First-principles data

We ran r2SCAN on TiV2Ni [P4mm] and found that its maximum local spin magnetic moment μ_spin within a sphere is 1.12 Bohr magnetons. We ran r2SCAN on YMnCo3B [P6/mmm] and found that its maximum local spin magnetic moment μ_spin within a sphere is 3.42 Bohr magnetons and its total energy of the lowest non-AM ordering minus that of the lowest AM ordering is -73 meV per magnetic atom. In experiments on CsCrI3 (Pbcn), the ordered moment is 3.16 μB (β, for Cr, 1.2 K, neutron diffraction). When CsCrI3 [Pbcn] is calculated with r2SCAN+U+rVV10, the maximum local spin magnetic moment μ_spin within a sphere is 3.72 Bohr magnetons, the avg. spin splitting (VBM − 1 eV to VBM) is 0.001 eV, the mean spin splitting ⟨ΔE_s⟩ of the empty bands (lowest 1 eV) is 0.003 eV and the total energy of the lowest non-AM ordering minus that of the lowest AM ordering is 1.1 meV per magnetic atom. We ran r2SCAN on orthorhombic Cr3Fe [#65] and found that its maximum local spin magnetic moment μ_spin within a sphere is 2.86 Bohr magnetons. We ran r2SCAN+U on orthorhombic SrZnNi2F8 [#65] and found that its maximum local spin magnetic moment μ_spin within a sphere is 1.75 Bohr magnetons. We ran r2SCAN+U+rVV10 on triclinic V3(P2O7)2 [#2] and found that its maximum local spin magnetic moment μ_spin within a sphere is 2.27 Bohr magnetons. We ran r2SCAN on Y2Co4GaGe3 [P-4m2] and found that its maximum local spin magnetic moment μ_spin within a sphere is 1.34 Bohr magnetons. We ran r2SCAN on tetragonal MnPd12Sb3 [#123] and found that its maximum local spin magnetic moment μ_spin within a sphere is 4.28 Bohr magnetons. We ran r2SCAN on MgHfCo2 [Fm-3m] and found that its maximum local spin magnetic moment μ_spin within a sphere is 1.21 Bohr magnetons. We ran r2SCAN on tetragonal HfTi2Bi [#123] and found that its maximum local spin magnetic moment μ_spin within a sphere is 1.06 Bohr magnetons and its total energy of the lowest non-AM ordering minus that of the lowest AM ordering is -80 meV per magnetic atom. We ran r2SCAN+rVV10 on rhombohedral MnPt3Se8 [#166] and found that its maximum local spin magnetic moment μ_spin within a sphere is 3.27 Bohr magnetons. We ran r2SCAN+U on orthorhombic La2FeSbO7 [#74] and found that its maximum local spin magnetic moment μ_spin within a sphere is 4.04 Bohr magnetons, its avg. spin splitting (VBM − 1 eV to VBM) is 0.056 eV, its mean spin splitting ⟨ΔE_s⟩ of the empty bands (lowest 1 eV) is 0.021 eV and its total energy of the lowest non-AM ordering minus that of the lowest AM ordering is 3.7 meV per magnetic atom. When EuLu2Se4 [Pnma] is calculated with r2SCAN+rVV10, the maximum local spin magnetic moment μ_spin within a sphere is 6.87 Bohr magnetons and the total energy of the lowest non-AM ordering minus that of the lowest AM ordering is -0.4 meV per magnetic atom. We ran r2SCAN+U on Ba2FeO4 [P21/c] and found that its maximum local spin magnetic moment μ_spin within a sphere is 3.01 Bohr magnetons and its total energy of the lowest non-AM ordering minus that of the lowest AM ordering is -8.9 meV per magnetic atom. When GdSeS [P21/c] is calculated with r2SCAN, the maximum local spin magnetic moment μ_spin within a sphere is 6.98 Bohr magnetons and the total energy of the lowest non-AM ordering minus that of the lowest AM ordering is -0.5 meV per magnetic atom. Experimentally, V2O3 (phase not stated) has an ordered moment of 1.2 μB (for V, antiferromagnetic phase). When monoclinic V2O3 [#14] is calculated with r2SCAN+U, the maximum local spin magnetic moment μ_spin within a sphere is 1.54 Bohr magnetons and the total energy of the lowest non-AM ordering minus that of the lowest AM ordering is -12 meV per magnetic atom. We ran r2SCAN on rhombohedral ThCo3 [#166] and found that its maximum local spin magnetic moment μ_spin within a sphere is 1.54 Bohr magnetons. We ran r2SCAN on monoclinic TiMn4Ga [#12] and found that its maximum local spin magnetic moment μ_spin within a sphere is 3.57 Bohr magnetons. We ran r2SCAN on Cr2FeB2 [Cmmm] and found that its maximum local spin magnetic moment μ_spin within a sphere is 2.66 Bohr magnetons. When Li5Mn6O12 [P1] is calculated with r2SCAN+U, the maximum local spin magnetic moment μ_spin within a sphere is 3.30 Bohr magnetons. We ran r2SCAN on rhombohedral Ba4CoI2O12 [#166] and found that its maximum local spin magnetic moment μ_spin within a sphere is 2.56 Bohr magnetons. When monoclinic Sr2PtSbO6 [#12] is calculated with r2SCAN, the maximum local spin magnetic moment μ_spin within a sphere is 0.39 Bohr magnetons. When orthorhombic MgMnSb [#62] is calculated with r2SCAN, the maximum local spin magnetic moment μ_spin within a sphere is 3.82 Bohr magnetons, the avg. spin splitting (VBM − 1 eV to VBM) is 0.069 eV, the mean spin splitting ⟨ΔE_s⟩ of the empty bands (lowest 1 eV) is 0.054 eV, the maximum spin polarisation of the current is 15 % and the total energy of the lowest non-AM ordering minus that of the lowest AM ordering is 49 meV per magnetic atom. We ran r2SCAN+U on trigonal SrBiPuO6 [#163] and found that its maximum local spin magnetic moment μ_spin within a sphere is 1.29 Bohr magnetons. When YCrSi2 [Cmcm] is calculated with r2SCAN, the maximum local spin magnetic moment μ_spin within a sphere is 2.88 Bohr magnetons. When hexagonal La2CrAl3 [#194] is calculated with r2SCAN, the maximum local spin magnetic moment μ_spin within a sphere is 3.64 Bohr magnetons, the avg. spin splitting (VBM − 1 eV to VBM) is 0.066 eV, the mean spin splitting ⟨ΔE_s⟩ of the empty bands (lowest 1 eV) is 0.043 eV, the maximum spin polarisation of the current is 0.0 % and the total energy of the lowest non-AM ordering minus that of the lowest AM ordering is 2.2 meV per magnetic atom. We ran r2SCAN+U on orthorhombic BaLaCuCmO5 [#65] and found that its maximum local spin magnetic moment μ_spin within a sphere is 6.33 Bohr magnetons. When Sc2CoGa2 [C2/m] is calculated with r2SCAN, the maximum local spin magnetic moment μ_spin within a sphere is 0.83 Bohr magnetons. We ran r2SCAN on CaGd2O4 [Pnma] and found that its maximum local spin magnetic moment μ_spin within a sphere is 6.85 Bohr magnetons and its total energy of the lowest non-AM ordering minus that of the lowest AM ordering is -1.7 meV per magnetic atom. When monoclinic Mg17MnAl11 [#8] is calculated with r2SCAN, the maximum local spin magnetic moment μ_spin within a sphere is 3.68 Bohr magnetons. We ran r2SCAN on V6GaSn [Amm2] and found that its maximum local spin magnetic moment μ_spin within a sphere is 1.51 Bohr magnetons and its total energy of the lowest non-AM ordering minus that of the lowest AM ordering is -37 meV per magnetic atom. When Sr2CoO2Cl2 [I4/mmm] is calculated with r2SCAN+U, the maximum local spin magnetic moment μ_spin within a sphere is 2.48 Bohr magnetons.